First-principles data

oxygen vacancy (V_O) in a-In₂O₃, Fermi level at the conduction band minimum, against ½O2
functional: DFT-r2SCAN
remark: a learned potential made the glass; not checked against measurements
sample-to-sample standard deviation of the lowest-energy-site formation energy, charge state +2: 0.13 eV